Calculated properties

We ran optB86b-vdW on r²SCAN geometries on vacancy-mediated migration of germanium in Ru$_2$Al$_3$ in I4/mmm, No. 139 (from substitutional Ge on the Ru sublattice plus an Ru vacancy, the most stable pair having Ge on an Al site) (remark: the same calculation in r2SCAN missed its lab check; an upper bound) and found that its activation energy of diffusion at a fixed vacancy concentration is 2.61 eV.